Within r2SCAN+rVV10, KMgZnCl5 (C2/c) is found to have an EFG tensor eigenvalue V$_{zz}$ for K of 2.00 ×10²¹ V/m², an asymmetry parameter η of the K EFG tensor of 0.14, a magnitude of e²qQ/h at the K site of 2.91 MHz, a highest K NQR frequency of 1.46 MHz, an EFG tensor eigenvalue V$_{zz}$ for Mg of -1.48 ×10²¹ V/m² and an asymmetry parameter η of the Mg EFG tensor of 0.43. Ti$_2$FeCoPt$_2$Al$_2$ (P$\bar{4}$m2) was studied in r2SCAN, where its shear modulus μ equals 85.9 GPa, its Young's modulus E equals 223 GPa, its Poisson's ratio ν equals 0.30, its volumetric mass density equals 9.74 g/cc, its bulk modulus equals 183 GPa and its elastic anisotropy (universal index) equals 0.71. Within r2SCAN, Li$_3$ScTi$_2$Se$_6$ (C2/m) is found to have a magnetisation μ$_{0M}$ of 0.099 T and a spin polarisation at the Fermi level of 100 %. Within r2SCAN, skutterudite BaFe$_4$Sb$_{12}$ is found to have an average Bader volume per Ba atom of 24.4 Å3, an average Bader volume per Fe atom of 13.7 Å3 and an average Bader volume per Sb atom of 26.4 Å3. Within r2SCAN+rVV10, Rb3CuMg2Br9 (C2/m) is found to have an energy separation to the next valence band of the same spin of 0.00 eV. Within r2SCAN, Y$_2$PdS (Cmcm) is found to have a shear modulus μ of 43.8 GPa, a Young's modulus E of 113 GPa, a Poisson's ratio ν of 0.30, a volumetric mass density of 5.97 g/cc, a bulk modulus of 92.0 GPa and an elastic anisotropy (universal index) of 0.81. Within r2SCAN, CuIr$_2$O$_6$ (P321) is found to have an average volume per atom of 10 Å³ per atom. Ca$_5$Au$_2$Sb$_5$ (C2/m) was studied in r2SCAN+rVV10, where its electron occupation of the 5d subshell per gold atom equals 9.8, its occupied Au 5d band center relative to the Fermi level equals -5.18 eV, its electron occupation of the 5s subshell per antimony atom equals 1.8, its occupied Sb 5s band center relative to the Fermi level equals -9.47 eV, its electron occupation of the 5p subshell per antimony atom equals 4.4 and its occupied Sb 5p band center relative to the Fermi level equals -2.62 eV.